Simulation summary

| Formula | Symmetry | Method | Result | lab value |
|---|---|---|---|---|
| Nb₃AsS₆ | P6₃/mcm | r2SCAN | D_calc 4.78 g/cc; ΔE vs. competing phases 52 meV atom⁻¹; crystal binding energy relative to isolated atoms 5.03 eV atom⁻¹ | - |
| Ti2GaN | P63/mmc | r2SCAN | D_calc 5.78 g/cc; ΔE vs. competing phases -41 meV atom⁻¹; crystal binding energy relative to isolated atoms 5.57 eV atom⁻¹; DOS(E_F) 0.41 per eV per atom | density = 5.75 g/cm³ (hexagonal, from lattice parameters) |
| Li2GdScNb20O32 | P1 | r2SCAN | D_calc 5.90 g/cc; ΔE vs. competing phases 107 meV atom⁻¹; crystal binding energy relative to isolated atoms 6.68 eV atom⁻¹ | - |
| silicon(IV) oxide | P1̄ | r²SCAN+rVV10 | D_calc 1.98 g/cc; ΔE vs. competing phases 45 meV atom⁻¹; crystal binding energy relative to isolated atoms 6.51 eV atom⁻¹ | SiO2 (hexagonal quartz-like): density = 2.65 g/cm³; SiO2 (phase not stated): cohesive energy = 445.8 kcal/mol, or 6.444 eV per atom (crystalline) |
| PbCe₂ThGe₄O₁₆ | P1 | r2SCAN | D_calc 7.24 g/cc; ΔE vs. competing phases 49 meV atom⁻¹; crystal binding energy relative to isolated atoms 5.68 eV atom⁻¹ | - |
| praseodymium cobalt silicide (PrCoSi) | P4/nmm | r2SCAN | D_calc 6.47 g/cc; ΔE vs. competing phases -62 meV atom⁻¹; DOS(E_F) 0.31 per eV per atom | - |
| silver mercury tin telluride (Ag₂HgSnTe₄) | P4̄2m | PBEsol | D_calc 6.59 g/cc; ΔE vs. competing phases 48 meV atom⁻¹; DOS(E_F) 0.16 per eV per atom | - |
| TbNiAl2 | Cmcm | r2SCAN | D_calc 6.34 g/cc; ΔE vs. competing phases -33 meV atom⁻¹; DOS(E_F) 0.40 per eV per atom | - |
| NaY₁₂Zr₂MoO₂₄ | R3̄ | r2SCAN | D_calc 5.02 g/cc; ΔE vs. competing phases 55 meV atom⁻¹; crystal binding energy relative to isolated atoms 7.01 eV atom⁻¹ | - |
| TiMo3Te8 | P-3m1 | r²SCAN+D4 | D_calc 7.16 g/cc; ΔE vs. competing phases 46 meV atom⁻¹; DOS(E_F) 0.42 per eV per atom | - |
| Cs4Mg3F10 | I4/mmm | r²SCAN+rVV10 | D_calc 4.88 g/cc; crystal binding energy relative to isolated atoms 4.50 eV atom⁻¹ | - |
| cesium nickel tin telluride (CsNi₂₅Sn₅Te₁₀) | P4/m | r²SCAN+rVV10 | D_calc 6.85 g/cc; ΔE vs. competing phases 24 meV atom⁻¹; crystal binding energy relative to isolated atoms 4.27 eV atom⁻¹; DOS(E_F) 0.49 per eV per atom | - |
| LiMg₂₆Se₂₆I | F4̄3m | HSEsol | D_calc 3.33 g/cc; ΔE vs. competing phases 52 meV atom⁻¹ | - |
| KZr2O2N | P-6m2 | r2SCAN | D_calc 5.50 g/cc; ΔE vs. competing phases 51 meV atom⁻¹; crystal binding energy relative to isolated atoms 6.25 eV atom⁻¹; DOS(E_F) 0.01 per eV per atom | - |
| HfSn2S6 | P-31m | r²SCAN+rVV10 | D_calc 4.84 g/cc; ΔE vs. competing phases 68 meV atom⁻¹; crystal binding energy relative to isolated atoms 4.45 eV atom⁻¹ | - |
| Ca₃PN | Pnma | r2SCAN | D_calc 2.63 g/cc; ΔE vs. competing phases -104 meV atom⁻¹; crystal binding energy relative to isolated atoms 4.13 eV atom⁻¹ | - |